First-principles data

WC-type ruthenium monoboride, point defect N_B, doped with 12.5% nitrogen | DFT-PBEsol | N(E) within ~0.4 eV of E_F 0.324 states/eV per atom